First-principles data

Within transition-state theory on PBE0-D3(BJ), the gas-phase reaction InCp3 + H2O → InCp2(OH) + CpH (remark: not checked against measurements; the saddle lies below the separated products; the barrier from the reactants' complex may be much higher) is found to have a log10(k′/s⁻¹), with k′ the pseudo-first-order rate constant at 100 Pa co-reactant and 200 °C of -0.8, a log10(k′/s⁻¹), with k′ the pseudo-first-order rate constant at 100 Pa co-reactant and 300 °C of -0.4 and a log10(k′/s⁻¹), with k′ the pseudo-first-order rate constant at 100 Pa co-reactant and 400 °C of -0.2.
Within HSE, C_B in BN in No. 216 (charge 0, spin 1/2, about C3v symmetry, nucleus: N with 4 B at 1.55 to 1.56 Å, 3.75 Å from the atom with the most spin, mean of 3 alike) (remark: this charge is never the stable one) is found to have a nitrogen-14 hyperfine interaction tensor eigenvalue closest to zero of 5.12 MHz, a nitrogen-14 hyperfine interaction tensor eigenvalue with the middle absolute value of 5.14 MHz, a largest-magnitude principal value of the ¹⁴N hyperfine tensor of 5.99 MHz and a core spin-polarisation contribution to the ¹⁴N Fermi contact term of -0.11 MHz.
Within RPBE//rev-vdW-DF2, *WCl₂ → *WCl + *Cl on t-WSi₂(112) (tetragonal phase, Si-terminated) (remark: this method puts whole depositions too far uphill) is found to have a ΔE_rxn (species adsorbed separately) of -0.55 eV.
Within r²SCAN + a Boltzmann size-effect model, C49 HfSi₂ in No. 63 (monocrystalline, zero surface specularity, mean over crystallographic orientations) (remark: not checked against measurements; its bulk resistivity comes from a calculation that missed its lab check) is found to have a resistivity of a 5 nm wide square wire at 295 K of 74.7 micro-ohm cm, a resistivity of a 10 nm wide square wire at 295 K of 47.6 micro-ohm cm, a resistivity of a 20 nm wide square wire at 295 K of 33.8 micro-ohm cm and a resistivity of a 50 nm wide square wire at 295 K of 25.5 micro-ohm cm.
An In atom (bonded to 6 O; to 5 O without the defect; 3.69 Å from the defect) at an O vacancy holding one H (charge -1; as H on metal; the missing O was bonded to 1 In, 1 Ga and 1 Zn; nearest metals In at 1.7 Å, In at 2.0 Å, In at 2.3 Å, Zn at 2.3 Å and Zn at 3.7 Å) in amorphous indium gallium zinc oxide with an atomic ratio of In:Ga:Zn = 5:1:6 was studied in r²SCAN (remark: such values missed their lab check, which had only other elements; a learned potential made the glass; the structure isn't a minimum in HSE06; metals trap two of the electrons, and in HSE06 such forms are almost never as stable as charge +1), where its ¹¹⁵In nuclear quadrupole coupling constant (C_Q) equals -143 MHz and its EFG asymmetry parameter η equals 0.30.
polar orthorhombic (Pca21) Hf₀.₅Zr₀.₅O₂ with La on 6.25% of the cation sites and compensating vacancies on 1.56% of the O sites ((111) layer biaxially strained by -3%, one Hf₁₅Zr₁₅La₂O₆₃ quasirandom cell, no configurational averaging) was studied in DFT-LDA (remark: not checked against measurements), where its calculated electronic band gap (counting any defect levels) equals 3.67 eV.
Within r²SCAN, an O atom (bonded to 1 In, 1 Ga and 2 Zn; 3.92 Å from the defect) at an O vacancy (charge +2; the missing O was bonded to 1 Ga and 2 Zn; nearest metals Zn at 2.0 Å, Ga at 2.1 Å, Zn at 2.3 Å, In at 3.5 Å and Ga at 3.6 Å) in amorphous indium gallium zinc oxide with an atomic ratio of In:Ga:Zn = 4:2:3 (remark: not checked against measurements; a learned potential made the glass; without the cell's charged background, about 0.2 eV higher per unit of positive charge; with the core hole its sign may differ) is found to have an initial-state O 1s binding energy relative to the average for oxygen in the defect-free film of 0.22 eV and an initial-state O 1s core-level shift (CLS) from the same atom's binding energy in the pristine structure of 0.12 eV.
Within r²SCAN, an O atom (neighbours Ga at 1.84 Å (which has 4 O), Zn at 1.99 Å (4 O), Zn at 2.02 Å (4 O)) in amorphous indium gallium zinc oxide with an atomic ratio of In:Ga:Zn = 1:1:4 (defect-free, melt-quenched sample 1) (remark: not checked against measurements; a learned potential made the glass) is found to have an initial-state O 1s binding energy relative to the average for oxygen in the defect-free film of -0.30 eV.
the gas-phase reaction HfI4 + Si(NH2)3 → HfI3 + SiI(NH2)3 (second reactant: a molecular model of a K centre, which is a threefold Si with an unpaired electron; surface modeled: silicon nitride) was studied in PW6B95-D3(BJ)//ωB97X-D3(BJ) (remark: not checked against measurements; the saddle lies below the separated products; another of the model's groups binds in the highest saddle, which may lie too low; strong spin-orbit coupling is left out), where its doublet TS enthalpy relative to isolated reactants (T = 298 K) equals -92.5 kJ mol⁻¹.
The reaction ZrI* + 3 F* → Zr vacancy + ZrF3I(g) at a top Zr atom (originally bonded to already come out onto the surface, 6.4 Å from its site, and has 6 F) on fluorine-terminated m-ZrO₂(1̄11) with a F surface density of 18.0 nm⁻² (restructured surface, 1.33 nm² supercell) was studied in HSE06-D3(BJ)//r²SCAN+rVV10 (remark: not checked against measurements; the surface has many rebuilt forms, and lower ones may exist; the surface is metastable, as it has a lower form), where its energy required for desorption of the etch product equals 2.52 eV.
An O atom (bonded to 1 In, 1 Ga and 2 Zn; 2.81 Å from the defect) at an O vacancy holding one H (charge +1; as H on metal; the missing O was bonded to 1 In, 2 Ga and 1 Zn; nearest metals Ga at 2.0 Å, Ga at 2.0 Å, Zn at 2.1 Å, In at 2.4 Å and Zn at 3.7 Å) in amorphous InGaZnO4 of low density (5.24 g/cm³) was studied in r²SCAN (remark: such values missed their lab check; a learned potential made the glass; the structure isn't a minimum in HSE06), where its electric quadrupole coupling constant C_Q of the O-17 nucleus equals -3.29 MHz and its EFG asymmetry parameter η equals 0.24.
One impact of a neutral 25 eV He atom on clean W(100) (incident along the normal, on a line that passes 0.19 Å from W 1.5 Å below the top and 0.21 Å from W 4.7 Å below the top, slab at 0 K, at the moment of the greatest force on the projectile) was studied in r²SCAN (remark: not checked against measurements; one trajectory, not a mean), where its PE vs. resting slab + distant projectile equals 23.40 eV.